DFT results

Cu₃O₂Rb (space group P3̄m1)
functional: r²SCAN, under hydrostatic pressure
B (hydrostatic compression): 19 GPa

Ba₄Cl₃I₂N (space group C2)
functional: r²SCAN, under hydrostatic pressure
B (hydrostatic compression): 18 GPa

Y2Mn3Cu (space group R-3m)
functional: r²SCAN+rVV10, under hydrostatic pressure
B (hydrostatic compression): 63 GPa

CsTaS3 (space group Cmc21)
functional: r²SCAN+rVV10, under hydrostatic pressure
B (hydrostatic compression): 18 GPa

RbAlF₄ (rubidium tetrafluoroaluminate) (space group P4/mbm)
functional: r²SCAN, under hydrostatic pressure
B (hydrostatic compression): 52 GPa

Co₆Fe₃Pr₂Si₉ (space group I4/mmm)
functional: PBEsol, under hydrostatic pressure
B (hydrostatic compression): 178 GPa

C₂F₅Si (space group P1̄)
functional: r²SCAN+rVV10, under hydrostatic pressure
B (hydrostatic compression): 15 GPa

Sb₂O₃ (antimony trioxide) (space group P2₁)
functional: r²SCAN+rVV10, under hydrostatic pressure
B (hydrostatic compression): 22 GPa

AlRbS₄Si (space group I4̄)
functional: r²SCAN, under hydrostatic pressure
B (hydrostatic compression): 11 GPa

BaGe₂S₅ (space group Cm)
functional: r²SCAN+rVV10, under hydrostatic pressure
B (hydrostatic compression): 32 GPa

Tl2C15F2 (space group P1)
functional: r²SCAN+rVV10, under hydrostatic pressure
B (hydrostatic compression): 27 GPa

Al₃LiP₂S₂ (space group Pmc2₁)
functional: r²SCAN, under hydrostatic pressure
B (hydrostatic compression): 63 GPa

CsYMgTe2Se (space group Cmcm)
functional: r²SCAN, under hydrostatic pressure
B (hydrostatic compression): 20 GPa